{"compound": "Ca3Cr2Si3O12", "space_group": "Ia-3d", "method": "AM05", "elastic stiffness c33 [GPa]": 286, "elastic stiffness c44 [GPa]": 78.9, "elastic stiffness c66 [GPa]": 78.9, "measured": "C44 = 84 GPa (uvarovite, garnet, single crystal, 298 K)"}
{"compound": "Zn2MoO4(TeO3)", "space_group": "P21", "method": "rVV10", "E_form [eV/atom]": -1.69}
{"compound": "Laves phase CsBi2", "space_group": "Fd-3m", "method": "r2SCANh", "E_form [eV/atom]": -0.33}
{"compound": "cubic MnV2O4", "method": "vdW-DF3-opt2", "unit-cell parameter a [Å]": 8.395, "measured": "a = 8.52 Å (cubic spinel, 298 K)"}